Calculated properties

Compound & System & Theory & Remark & Result \\
\hline
F(ads) on the Si-terminated (111) face of NiSi$_2$ & the most weakly bound atom of an adsorbed layer of 5.9 F atoms/nm² (3 per cell), with the others left on the surface, most stable site & rev-vdW-DF2 & - & height of the fluorine atom over the uppermost atoms of the pristine surface 1.76 Å; shortest d(F–Si) 1.62 Å; minimum separation between this F and the remaining F adatoms 3.82 Å; Bader effective charge of F -0.82 e \\
saddle point for F migration into the Al/Co-terminated (110) surface of CoAl & the most weakly bound atom of an adsorbed layer of 10.3 F atoms/nm² (7 per cell), with the others left on the surface, between its most stable site on the surface and that 2.15 to 4.3 Å deep & rev-vdW-DF2 & the saddle leads to a state with another adatom moved & height of the fluorine atom over the uppermost atoms of the pristine surface -1.99 Å; shortest d(F–Al) 1.86 Å; shortest d(F–Co) 1.87 Å; minimum separation between this F and the remaining F adatoms 3.83 Å; Bader effective charge of F -0.96 e \\
interstitial fluorine just below the molybdenum (100) surface & 1.3 F atoms/nm², most stable site up to 2.15 Å deep & rev-vdW-DF2 & - & height of the fluorine atom over the uppermost atoms of the pristine surface -2.59 Å; shortest d(F–Mo) 2.11 Å; Bader effective charge of F -0.82 e \\
transition state for diffusion of F into the Si-terminated tetragonal WSi$_2$(112) surface & the most weakly bound atom of an adsorbed layer of 4.8 F atoms/nm² (4 per cell), with the others left on the surface, between its most stable site up to 2.15 Å deep and that 2.15 to 4.3 Å deep & rev-vdW-DF2 & - & height of the fluorine atom over the uppermost atoms of the pristine surface -4.33 Å; shortest d(F–Si) 1.64 Å; shortest d(F–W) 2.13 Å; minimum separation between this F and the remaining F adatoms 6.62 Å; Bader effective charge of F -1.01 e \\
Al-terminated Al$_3$Ti(110) with subsurface interstitial F & 1.4 F atoms/nm², most stable site 2.15 to 5 Å deep & rev-vdW-DF2 & - & height of the fluorine atom over the uppermost atoms of the pristine surface -3.02 Å; shortest d(F–Al) 1.87 Å; shortest d(F–Ti) 2.03 Å; Bader effective charge of F -1.05 e \\